[GGA-PBE] rhombohedral AsGa4P2Sb (R3m), (11-20) surface, film thickness 8.1 Å: surface energy = 0.49 J/m2
[rev-vdW-DF2] 1T-titanium(IV) selenide, freestanding sheet, 3 ML: work function = 5.54 eV
[GGA-PBE] tetragonal AuInSn (I4mm), (110) surface, film thickness 9.3 Å: surface energy = 0.28 J/m2
[PET-OMAD-S (machine-learned potential)] monoclinic GePt2Si (P21/m): volume = 15.5 Å³/atom
[GGA-PBE] triclinic Pd3PtS4Se4 (P-1) (remark: doubtful: it relaxed to a cell whose proportions differ from the given one's by over 8%): mean electron mass = 0.60 m_e
[GGA-PBEsol] alpha-zirconium, (0001) surface, film thickness 15.4 Å: density of states within about 0.2 eV of the Fermi level = 1.294 states/eV per atom
[PET-OMat-S (machine-learned potential)] orthorhombic S3SeZn4 (Amm2), neutral Se vacancy, 48-site supercell, all Δμ = 0 relative to the elemental phases: defect formation energy = 3.17 eV
[LDA] zinc-blende InP (F-43m), (110) surface, 6.3 Å film: computed band gap = 0.62 eV; vs experiment: bulk InP (F-43m): band gap = 1.35 eV (300 K)
[GGA-PBEsol] orthorhombic KLaO6Ti2 (Amm2), neutral Ti vacancy, 40-atom host supercell (remark: doubtful: the moment doesn't fit the electron count, so bands are partly filled on this k-mesh): net spin moment of the cell = 3.778 μB, largest spin moment on one atom = 0.718 μB
[GGA-PBE] diamond cubic Si (Fd-3m), Al substituting for Si, 1 in 32 (remark: doubtful): substitution energy = 0.81 eV
[r²SCAN] LaNi2SiGe (I4mm): computed band gap = 0.00 eV
[PBE+D3(BJ)] indium(II) telluride (InTe), freestanding sheet: ionization energy = 5.04 eV
[PBE+D3(BJ)] Hf3ZrSe6Te2 (Pm), neutral Se vacancy (site 1 of 6), 24-atom cell: mean outward shift of the defect site's first shell of neighbours = 0.061 Å, largest shift of a host atom = 0.080 Å
[r2SCAN0] trigonal GeS3SeSn (P3m1), neutral S vacancy (site 1 of 3), 24-atom host supercell: computed widest gap near the Fermi level = 1.417 eV, computed gap between filled and empty levels = 1.417 eV
[GGA-PBEsol] TiO2, (001) film, about 14 Å thick: ionization energy = 6.65 eV
[GGA-PBE] Hf2Ti2CN (Cmmm), (010) surface, 15.3 Å film: surface energy = 2.39 J/m2